Calculated properties

PET-MAD-S 1.6 (machine-learned potential) gives HfZrSiGe (space group Pmn21) an E_f of -0.8 eV atom⁻¹.
PET-OMat-S+D3(BJ) (machine-learned potential) gives ordered BiSbSe₀.₅Te₂.₅ (space group P2/m, #10) an E_f of -0.2 eV atom⁻¹.
PBE+D3(BJ) predicts that a 2D form of monoclinic InSe (space group C2/m, #12) (thickness 1 layer) has an E_f of -0.3 eV atom⁻¹.
r2SCAN predicts that SnSiO4 (space group C2221) has an E_f of -2.2 eV atom⁻¹.
SevenNet-0 (machine-learned potential) predicts that ilmenite-type CdSnO₃ has an E_f of -1.5 eV atom⁻¹.
PET-MAD-S 1.6 (machine-learned potential) predicts that HfSiTe₄ (space group Cmc2₁, #36) (remark: doubtful: it includes the strain energy of another functional's geometry) has an E_f of -0.5 eV atom⁻¹.
r2SCAN predicts that BeZn₂S₃ (space group P3m1, #156) has an E_f of -1.0 eV atom⁻¹.
PET-OMat-S (machine-learned potential) gives Cs₂SnI₃Cl₃ (space group Fmm2, #42) an E_f of -1.4 eV atom⁻¹.
PBE predicts that Co4HfZrSi4 (space group P4/mmm) has an E_f of -0.8 eV atom⁻¹.
AM05 gives YSc₂Al₃N₆ (space group Cm, #8) (remark: doubtful: it includes the strain energy of another functional's geometry) an E_f of -1.4 eV atom⁻¹.
PBE predicts that LuNi2B2C (space group I4/mmm) has an E_f of -0.5 eV atom⁻¹.
PBE+D3(BJ) predicts that In₉Al₂GaTe₃Se₉ (space group P31m, #157) has an E_f of -0.4 eV atom⁻¹.